Simulation summary

[HSE06] NaBaN (P4/nmm, tetragonal): calculated minimum direct band gap = 0.68 eV
[r2SCAN+U] Tl2MnO3 (Imma): calculated minimum direct band gap = 1.80 eV